{"compound": "diffusion of Hf along the Σ11 (113)[1-10] symmetric tilt GB in fcc Cu", "method": "RPBE", "remark": "the same calculation in r2SCAN missed its lab check", "segregation energy relative to the most stable site in bulk Cu (negative = favourable) [eV]": -0.32}